{"compound": "bare α-quartz SiO2(0001), closed by siloxane bridges", "system": "band of the rock of CH3 bonded to Si (mixed with the antisymmetric Si-C stretch of CH3 bonded to Si; the 3rd highest in wavenumber of 3 such; 2 modes per cell) at the reacting site after the step SiMe3(NMe2) → SiMe3* + NMe2*, 1.4 nm² cell", "method": "DFT-PBEsol", "remark": "not checked against measurements; the product may have lower forms", "out-of-plane IR intensity per cell [km/mol]": 0.0}
{"compound": "Mo(110), with half a layer of O in threefold hollows (2×1), then modified (added Cl: 7.2 per nm²)", "system": "recoil ejection of Cl from the surface, T = 0 K, cell area A = 1.12 nm², outward recoil ⊥ surface, outermost Cl bound to 3 substrate Mo atoms", "method": "r2SCAN molecular dynamics", "remark": "this method missed its lab check on differences between elements' cohesive energies; the fragment may still share charge with the slab where its flight was stopped; from the kinematics of one elastic head-on hit from behind, so not a sputtering threshold", "lowest helium-ion bombardment energy capable of producing the threshold recoil [eV]": 8.86, "lowest neon-ion bombardment energy capable of producing the threshold recoil [eV]": 3.49, "lowest argon-ion bombardment energy capable of producing the threshold recoil [eV]": 3.24, "lowest krypton-ion bombardment energy capable of producing the threshold recoil [eV]": 3.86, "lowest xenon-ion bombardment energy capable of producing the threshold recoil [eV]": 4.82, "incident e⁻ energy at the onset of ejection by direct momentum transfer [keV]": 49.8}
{"compound": "initially bare tetragonal SrTiO3(001), TiO2-ended, after replacing 5.0 O per nm² by S", "system": "1.21 nm² cell", "method": "r2SCAN+rVV10", "remark": "a rebuilt layer, which a real surface needn't reach", "⟨q_Bader⟩ of added S with 1 Sr and 2 Ti neighbours [e]": -1.11, "mean S–Sr distance for added S bonded to 1 Sr and 2 Ti [Å]": 2.958, "avg. S–Ti bond length, added S coordinated by 1 Sr and 2 Ti atoms [Å]": 2.410}
{"compound": "monoclinic Ga₂O₃", "system": "C–Li complex (C_O–Liᵢ), charge 0, spin 1/2, on the O site with 4 Ga at a mean 2.01 Å, about C1 symmetry, nucleus: O with 3 Ga at 1.84 to 1.96 Å, 3.03 Å from the atom with the most spin", "method": "hybrid DFT (HSE06)", "remark": "this charge is never the stable one", "¹⁷O principal hyperfine coupling constant (smallest in magnitude) [MHz]": -16.1, "¹⁷O A-tensor eigenvalue of intermediate magnitude [MHz]": -16.3, "oxygen-17 hyperfine interaction tensor eigenvalue farthest from zero [MHz]": -29.9, "A_iso^core(¹⁷O) [MHz]": 3.29}
{"compound": "β-Si₃N₄", "space_group": "P6₃/m", "system": "P–O complex (P_Si–Oᵢ), N↑ − N↓ equivalent to 0 μB at q = +1 and 1 μB at q = 0, higher-lying local minimum at q = +1", "method": "DD-r2SCAN", "remark": "it has rearranged away from the named sites; a lower electronic state was found; the pair isn't bound at some charges; one vibration describes it poorly; such barriers missed their lab check, and real ones can be far lower", "classical activation energy for hole capture at charge 0, from the CC diagram [eV]": 0.49}
{"compound": "gaseous SiH(CH3)(NH2)2", "method": "ωB97X-D3(BJ)", "molecular dipole moment [D]": 0.52}
{"compound": "B3 AlSb", "system": "N replacing Sb, 1 × 10²⁰ cm⁻³ defects in the -1 charge state, 1 unpaired electron each, excluding scattering by free carriers", "method": "r2SCAN + T-matrix and Boltzmann transport", "remark": "this method missed its lab check on dopants that give free carriers; the defect's scattering is probably a little low; leaves out scattering by the defect's spin or reorientation", "κ_lat at 300 K with boundary scattering (L = 20 nm) [W/(m K)]": 3.94, "κ_lat at 300 K with boundary scattering (L = 100 nm) [W/(m K)]": 7.77, "κ_lat at 300 K with boundary scattering (L = 1000 nm) [W/(m K)]": 14.4}
{"compound": "TaN(100) (cubic, clean, distorted)", "system": "N atom (bonded to 2 C and Si) of intact adsorbed SiH3(NiPr2), adsorption density 0.65 nm⁻²", "method": "r2SCAN+rVV10", "remark": "the thin slab distorts; the surface is metastable, as it has a lower form; at best metastable, as a reacted form is lower", "N-C bond distance [Å]": 1.49, "N-Si bond distance [Å]": 1.74, "height z (z = 0 at the top heavy atom of the adsorbate-free surface) [Å]": 2.4}
{"compound": "bixbyite In₂O₃ exposing an adsorbate-free (111) plane", "system": "Cl atom (in Cl3Si; bonded to Si; Cl-Si 2.10 Å) of reacted SiCl4 (split into Cl3Si (on O) and Cl (on In)), adsorption density 0.56 nm⁻²", "method": "HSE06 ΔSCF on r2SCAN+rVV10 geometries", "remark": "its lab check passed, but had no case like this; other products may be lower", "binding energy Eb of the chlorine 2p3/2 level with respect to the vacuum level of the surface without adsorbates (calibrated to one measured line) [eV]": 205.83}
{"compound": "Ru", "space_group": "P6₃/mmc", "system": "randomly distributed substitutional Rh on Ru sites, defect-to-lattice-site ratio 6.2:100, frozen ions, orientationally averaged", "method": "LDA + Kubo-Greenwood on PBEsol geometries", "ρ0 [μΩ cm]": 2.6, "residual electrical resistivity normalized by defect concentration [μΩ cm per % of sites]": 0.42}
{"compound": "Mo₃Si", "space_group": "Pm3̄n", "system": "vacancy-assisted Bi migration, Mo-site substitutional–vacancy pair, vacancy also on the Mo site", "method": "RPBE on r2SCAN geometries", "remark": "not checked against measurements", "solute–vacancy binding energy (positive = attractive) [eV]": 2.11}
{"compound": "dissociation of adsorbed AlI₃ into adsorbed AlI₂ and I on CH₂CHCH₂-precovered Al/Co-terminated CoAl(110) (3.3 CH₂CHCH₂/nm²)", "system": "cell cross-section 0.91 nm^2", "method": "harmonic transition-state theory on optB88-vdW//rev-vdW-DF2", "remark": "the same calculation in rev-vdW-DF2 missed its lab check on clean surfaces' barriers; the barrier may be too high, as the path starts above the reactants' lowest state; the saddle has no imaginary mode on a rigid slab; may be too fast, as any rise to the separated fragments isn't counted", "decadic logarithm of the forward rate coefficient in s⁻¹ at 200 °C": -2.8, "decadic logarithm of the forward rate coefficient in s⁻¹ at 300 °C": -0.3, "decadic logarithm of the forward rate coefficient in s⁻¹ at 400 °C": 1.5, "log10(reaction probability per collision from the gas) at 300 °C, site blocking by the layer ignored": -1.7}